First-principles data

α-quartz SiO2(0001) with 9.7 geminal silanols per nm², etch step (*O)2SiF2 + PF3(g) → (*O)SiF3 + *OPF2 (PF3 breaking the Si-O back bond), 1.44 nm² cell | HSE06-D3(BJ)//r2SCAN+rVV10 with a ωB97M-V cluster correction (remark: r2SCAN+rVV10 missed its lab check on barriers) | reaction barrier measured from the adsorbed initial state 3.23 eV | transition-state energy relative to the separated reactants 3.00 eV | activation energy of the reverse reaction 1.23 eV | ΔE‡_overall (maximum of Ej − Ei with state j after state i) 3.23 eV
Si(111) with each surface Si atom capped by one hydrogen atom, reaction Si-H* + GaMe3 → Si-GaMe2* + CH4 (ligand exchange on a hydrogen-ended surface), A_cell = 1.15 nm² | HSE06-D3(BJ)//r2SCAN+rVV10 (remark: not checked against measurements) | ΔE‡ relative to the adsorbed reactants 1.18 eV | transition-state energy relative to the separated reactants 0.67 eV | back-reaction barrier from the surface-bound products 1.88 eV | overall barrier Eb (biggest climb from any state to a downstream state, up to and including desorption) 1.18 eV